DFT results

[GFN1-xTB (tight binding)] 2H-AsGa: ΔE relative to the NiAs-type structure = -251.4 meV per atom